DFT results

At the r2SCAN level, a (100)-oriented surface of NbNiGe [Pnma, No. 62] (d_slab = 6.2 Å) shows a specific surface energy of 2.7 J m⁻². According to LDA, a (110)-oriented surface of HfZrRuCo [F-43m, No. 216] (d_slab = 4.5 Å) (remark: doubtful: it includes the strain energy of another functional's geometry) has a specific surface energy of 2.2 J m⁻².